YAl3N4 (space group Cm), on the lattice of InAl3N4; DFT (PBEsol); min. optical phonon freq. at Γ (imag. as negative) 123.6 cm^-1; mean clamped-ion dielectric constant 5.507; direction-averaged n(0) 2.347